First-principles data

Within MACE-MPA-0 (machine-learned potential), a neutral Hf interstitial in HfO2 (P42/nmc) (24-atom cell, Hf-rich) is found to have an energy of formation of 6.23 eV.

Within RPBE+D3, a neutral vacant Si site (Va_Si) (site 4 of 5) in GeSi5N8 (Pm) (28-atom cell, chemical potentials of the pure elements) (remark: doubtful: it includes the strain energy of another functional's geometry) is found to have an energy of formation of 10.93 eV.

Within SevenNet-0 (machine-learned potential), a neutral vacant W site (Va_W) in WMo (Cmmm) (Mo-rich case, periodic cell with 32 atoms) is found to have an energy of formation of 2.74 eV.

A neutral Mo-on-Te antisite defect (Mo_Te) in 2H-MoTe2 (24-atom supercell at -2% equibiaxial strain parallel to (0001), Te-rich growth conditions) was studied in PET-OMat-S (machine-learned potential) (remark: doubtful: it includes the strain energy of another functional's geometry), where its energy of formation equals 4.73 eV.

Within LDA, a neutral vacant Zn site (Va_Zn) (next to 3 S and 1 Se) in Zn2SSe (P3m1) (36-atom supercell at +1% equibiaxial strain parallel to (0001), pure elements as reservoirs) (remark: doubtful: it includes the strain energy of another functional's geometry) is found to have an energy of formation of 3.79 eV.

A neutral vacant Y site (Va_Y) in M'-YTaO4 (24-atom cell, chemical potentials of the pure elements) was studied in LDA (remark: doubtful: it includes the strain energy of another functional's geometry), where its energy of formation equals 15.57 eV.

A neutral As-on-P antisite defect (As_P) in Al4PAs3 (Pmm2) (32-atom cell, chemical potentials of the pure elements) was studied in r²SCAN, where its energy of formation equals 0.21 eV.

Within PBEsol, a neutral Al-on-Ir antisite defect (Al_Ir) in Ir3Al (Pm-3m) (Ir-rich case, periodic cell with 32 atoms) is found to have an energy of formation of 0.30 eV.

Within PBEsol, a neutral Sc self-interstitial (Sc_i) in InGaSc2N4 (P3m1) (32-atom cell, chemical potentials of the pure elements) (remark: doubtful: it includes the strain energy of another functional's geometry) is found to have an energy of formation of 2.10 eV.

Within MACE-MPA-0 (machine-learned potential), a neutral vacant Cd site (Va_Cd) (site 2 of 2) in Cd2SeSO8 (Pm) (24-atom cell, chemical potentials of the pure elements) is found to have an energy of formation of 5.67 eV.

A neutral vacant Te site (Va_Te) (site 2 of 2) in In4Te2SeS (P3m1) (32-atom cell, chemical potentials of the pure elements) was studied in PBE+D3 (remark: doubtful: it includes the strain energy of another functional's geometry), where its energy of formation equals 1.60 eV.

Within PET-OMat-S (machine-learned potential), a neutral Zr self-interstitial (Zr_i) in HfZr3O8 (Pmm2) (24-atom cell, chemical potentials of the pure elements) is found to have an energy of formation of 3.14 eV.

Within SevenNet-0 (machine-learned potential), the neutral C interstitial (C_i) in ε-Fe3N (N-rich case, periodic cell with 24 atoms) is found to have an energy of formation of 0.10 eV.

The neutral C interstitial (C_i) in Fe (I4/mmm) (32-atom cell, chemical potentials of the pure elements) was studied in PET-OMat-S (machine-learned potential) (remark: doubtful), where its energy of formation equals 0.56 eV.

A neutral vacant P site (Va_P) (next to 2 Al and 2 Ga) in Ga4AlP5 (Imm2) (30-atom cell, chemical potentials of the pure elements) was studied in LDA (remark: doubtful: it includes the strain energy of another functional's geometry), where its energy of formation equals 4.19 eV.

A neutral N-on-C antisite defect (N_C) in Hf2CN (R-3m) (28-atom cell, chemical potentials of the pure elements) was studied in TPSS (remark: doubtful: it includes the strain energy of another functional's geometry), where its energy of formation equals -1.37 eV.

Within PBEsol, a neutral vacant Al site (Va_Al) (site 1 of 2) in GaAl2Sb3 (P3m1) (24-atom cell, chemical potentials of the pure elements) (remark: doubtful) is found to have an energy of formation of 2.15 eV.

The neutral H interstitial (H_i) in tetragonal Zn3P2 (P-rich case, periodic cell with 40 atoms) was studied in PBEsol (remark: doubtful: it includes the strain energy of another functional's geometry), where its energy of formation equals 0.96 eV.

A neutral vacant O site (Va_O) (site 1 of 4) in ScInSi2O7 (C2) (33-atom cell, chemical potentials of the pure elements) was studied in MACE-MPA-0 (machine-learned potential), where its energy of formation equals 6.15 eV.

Within SevenNet-l3i5 (machine-learned potential), a neutral vacant Sn site (Va_Sn) (site 2 of 2) in MgCdSn2O6 (Cm) (30-atom cell, chemical potentials of the pure elements) is found to have an energy of formation of 10.11 eV.

A neutral vacant In site (Va_In) in Ag2InSn (P4/mmm) (32-atom cell, chemical potentials of the pure elements) was studied in PBEsol (remark: doubtful), where its energy of formation equals 0.46 eV.

Within WC, a neutral Si self-interstitial (Si_i) in fluorite-type NiSi2 (Ni-rich case, periodic cell with 24 atoms) (remark: doubtful: it includes the strain energy of another functional's geometry) is found to have an energy of formation of 4.82 eV.

A neutral vacant Cu site (Va_Cu) in L12 AuCu3 (Au-rich case, periodic cell with 32 atoms) was studied in PBE (remark: doubtful), where its energy of formation equals 0.68 eV.

Within rev-vdW-DF2, a neutral vacant Sb site (Va_Sb) (site 2 of 2) in GeSb2Te4 (R3m) (28-atom cell, chemical potentials of the pure elements) is found to have an energy of formation of 0.95 eV.